Task: estimate the r2SCAN meta-GGA result for Sr2MgAu4Al3(001) surface (#115) (outermost layer Sr, subsurface Al and, on the other side, outermost layer Au, subsurface MgAl).
Answer: average surface energy 1.04 J/m2 and mean direction-averaged surface stress (tensile positive) -0.1 N/m

Q: What does r2SCAN meta-GGA give for the (010) surface of BaCaCoN2 (C2/m) (ending in BaCaCoN2 over BaCaCoN2)?
A: The unoccupied surface-state position below the conduction band edge is 0.19 eV and the directionally averaged tensile surface stress is 0.7 N/m.

Q: What does r2SCAN meta-GGA give for a neutral oxygen vacancy in ordered Hf0.5Zr0.5O2 (#115) (at (0, 0.5, 0.7), Wyckoff 2g, in the O-rich regime)?
A: The E_f is 6.21 eV.

Q: What does r2SCAN with HSE06 band edges give for a gallium-on-calcium antisite defect in CaGaO(BO3) (#37) (under the most favorable growth conditions for the defect)?
A: The energy of defect formation with the Fermi level at the gap centre is 0.93 eV.

Q: What does HSE06 hybrid DFT give for a fluorine-on-oxygen substitution in chromatite (CaCrO4)?
A: The (+/0) thermodynamic transition level above the valence band edge is 1.95 eV and the (+/0) thermodynamic transition level below the conduction band edge is 1.74 eV.

Task: estimate the r2SCAN meta-GGA result for the (100) surface of BaPt2Sn2 (P21/m) (ending in Sn over Pt).
Answer: directionally averaged tensile surface stress 1.5 N/m

Q: What does r2SCAN+U give for a neutral P vacancy in Cr3(PO4)2 (P21/c) (P-rich)?
A: The E_f is 5.76 eV.

Q: What does DD-RSH-CAM give for a tantalum self-interstitial in orthorhombic BiTaO4?
A: The (5+/+) thermodynamic transition level above the valence band edge is 3.63 eV and the (5+/+) thermodynamic transition level below the conduction band edge is 1.59 eV.